formula	space group	case	functional	remark	defect formation energy [eV]
Pb6SnS7	Immm	neutral Pb vacancy (site 3 of 3), 28-atom cell, from the pure elements	MACE-MPA-0 (machine-learned potential)	-	1.50
ordered Ba<sub>0.5</sub>Sr<sub>0.5</sub>	No. 194	neutral barium monovacancy, supercell size: 36 atoms, chemical potential limit: Ba-rich	LDA	doubtful: it includes the strain energy of another functional's geometry	1.75
Ca2Ir3ZnGa4	P-4m2	neutral Ga-on-Ir antisite (4-fold site), 30-atom cell, from the pure elements	HSE06	doubtful: it includes the strain energy of another functional's geometry	0.44
Ga<sub>6</sub>InAsSb<sub>6</sub>	No. 8	neutral gallium monovacancy (site 2 of 6), 42-atom supercell, elemental reference states	SCAN+rVV10	doubtful: it includes the strain energy of another functional's geometry	2.45
AgIrMoW	No. 25	neutral silver monovacancy (next to 4 Ag, 2 Mo and 6 W), 32-atom supercell, elemental reference states	r²SCAN	-	1.54
SnCr<sub>4</sub>Se<sub>8</sub>	No. 166	neutral selenium monovacancy (site 1 of 2), 26-atom supercell, elemental reference states	r²SCAN	doubtful: it includes the strain energy of another functional's geometry	1.16
BiCuSrSe<sub>3</sub>	No. 2	neutral xenon interstitial defect, 36-atom supercell, elemental reference states	PBEsol	-	1.84
ReSSe	No. 119	neutral sulfur on the selenium site, 24-atom supercell, elemental reference states	PBEsol	-	-0.10